Computed values

r²SCAN+SOC gives the (11-20) surface of BaPd2Ga (P63/mmc) (8.8 Å film) a work function of 3.05 eV.

HSE06 hybrid DFT predicts that the (11-20) trigonal SrCaSi4 surface (P-3m1, trigonal) (3.9 Å thick) has a theoretical bandgap energy of 0.37 eV.

SOGGA gives ε-iron monosilicide (P213, cubic) a theoretical energy separation between the highest filled and lowest empty states of 0.141 eV.

rVV10 predicts that monoclinic W2Mo3S10 (Cm, monoclinic) has a formation energy of -0.94 eV per atom.